CsMgBi (P63/mmc) / HSE06 with spin-orbit coupling / Eg(HSE06) − Eg(HSE06+SOC): 0.63 eV
CuHgZnAlTe4 (I-4) / HSE06 with spin-orbit coupling / Eg(HSE06) − Eg(HSE06+SOC): 0.24 eV
LiBiS2 (I41/amd) / HSE06 with spin-orbit coupling / Eg(HSE06) − Eg(HSE06+SOC): 0.97 eV